DFT results

Σ61 (954)[-111] symmetric tilt grain boundary in bcc W
functional: r²SCAN
shortest W-W distance: 2.53 Å